Task: estimate the HSE06 result for Be on Al's site next to C on N's site in wurtzite AlN (P63mc) (charge -1, spin 1/2, about C3v symmetry, nucleus: Al with 3 N at 1.89 to 1.93 Å and 1 C at 1.90 Å, 1.9 Å from the atom with the most spin, mean of 3 alike) (remark: the isotropic part lacks core polarization).
Answer: smallest-magnitude principal component of A(²⁷Al) -20.6 MHz, aluminum-27 A-tensor principal value ranked second by magnitude -27.2 MHz and largest-magnitude principal value of the ²⁷Al hyperfine tensor -27.9 MHz

Q: What does HSE06 give for the complex formed by substitutional Zr on the Al site and substitutional Zr on the Al site (Zr_Al–Zr_Al) in α-Al2O3 (R-3c) (charge +1, spin 1/2, about D3 symmetry, nucleus: Al with 6 O at 1.81 to 2.00 Å, 2.93 Å from the atom with the most spin, mean of 6 alike) (remark: the isotropic part lacks core polarization)?
A: The smallest-magnitude principal component of A(²⁷Al) is 2.50 MHz, the aluminum-27 A-tensor principal value ranked second by magnitude is 2.67 MHz and the largest-magnitude principal value of the ²⁷Al hyperfine tensor is 3.78 MHz.